1. amorphous In-Ga-Zn oxide (In:Ga:Zn = 5:1:6), O atom (neighbours Zn at 1.94 Å (which has 4 O), Zn at 2.10 Å (5 O), In at 2.13 Å (4 O), In at 2.18 Å (5 O); 2.85 Å from the defect) at interstitial H (charge -1; as H on metal; nearest metals In at 1.9 Å, Zn at 1.9 Å, Zn at 3.0 Å, In at 3.1 Å and In at 3.3 Å): DFT (r2SCAN) (remark: such values missed their lab check; a learned potential made the glass; usually not the lowest form at this charge) ¹⁷O NMR quadrupolar coupling parameter C_Q 2.44 MHz, EFG asymmetry parameter η 0.17
2. diamond cubic Si (Fd-3m), Ag on Si's site next to interstitial H, charge -1, Cs symmetry, local vibrational mode: the 2nd highest of 2: DFT (r2SCAN) fraction of the mode's kinetic energy localized on the defect's H atom 0.97, mode KE fraction on one Si (1.55 Å from defect H) 0.02, tilt of the defect H atom's oscillation direction away from ⟨111⟩ 6 deg